First-principles data

[r2SCAN+rVV10] tetragonal Pb2ZrTiO6(100) [perovskite (110)]/rhombohedral BaTiO3(11-20) stack: work of separation = 2.52 J/m², interface dipole = -0.89 eV
[r2SCAN+U] F6 Ga1 In1 Ni1 (P312): rms displacement along one axis at 298 K (Ni) = 0.113 Å, rms displacement along one axis at 298 K (In) = 0.176 Å, rms displacement along one axis at 298 K (Ga) = 0.110 Å, rms displacement along one axis at 298 K (F) = 0.138 Å
[r2SCAN] Ca1 Ir1 O6 Si1 (P-31c), 193Ir Mössbauer resonance: quadrupole splitting (Ir) = 1.36 mm/s, field gradient Vzz (Ir) = 8.80 ×10²¹ V/m², field gradient's asymmetry (Ir) = 0.10
[r2SCAN with spin–orbit coupling] Sc2Ni3Pt3 (Pmmm): magnetic anisotropy constant = 0.60 MJ/m³, magnetic anisotropy energy = 0.14 meV per magnetic atom
[r2SCAN] Mo2 Os1 Ti8 (C2/m): quadrupole coupling size (Os) = 172 MHz, highest NQR line (Os) = 91.0 MHz
[r2SCAN] Cr1 Si1 Ti1 (P-62m): elastic constant (C33) = 209 GPa
[r2SCAN] HfIrZn11 (C2/m): quadrupole coupling size (Ir) = 83.3 MHz, highest NQR line (Ir) = 47.9 MHz
[HSE06 with spin–orbit coupling] As2 Ge1 Zn1 (P-4m2), hole carriers: Seebeck coefficient at 900 K (doping 1e+18 per cm³) = -67 μV/K, Seebeck coefficient at 900 K (doping 1e+19 per cm³) = 0 μV/K, Seebeck coefficient at 900 K (doping 1e+20 per cm³) = 199 μV/K, Seebeck coefficient at 900 K (doping 1e+21 per cm³) = 100 μV/K